First-principles data

beta-gallium sesquioxide, nearest-neighbor H(i)–Ca(Ga) pair, charge +1, spin 1/2, on the Ga site with 6 O at a mean 2.00 Å, about C1 symmetry, nucleus: Ga with 4 O at 1.80 to 1.90 Å, 1.9 Å from the atom with the most spin by hybrid DFT (HSE06) (remark: the isotropic part lacks core polarization) -> ⁶⁹Ga A-tensor eigenvalue of least magnitude -68.4 MHz, intermediate-magnitude principal value of the ⁶⁹Ga hyperfine tensor -73.1 MHz, ⁶⁹Ga principal hyperfine coupling constant (largest in magnitude) -75.4 MHz
alpha-gallium mononitride, nearest-neighbor H(i)–Ca(Ga) pair, charge +1, spin 1/2, about C1 symmetry, nucleus: Ga with 4 N at 1.93 to 1.96 Å, 1.96 Å from the atom with the most spin by hybrid DFT (HSE06) (remark: the isotropic part lacks core polarization) -> ⁶⁹Ga A-tensor eigenvalue of least magnitude -97.5 MHz, intermediate-magnitude principal value of the ⁶⁹Ga hyperfine tensor -102 MHz, ⁶⁹Ga principal hyperfine coupling constant (largest in magnitude) -104 MHz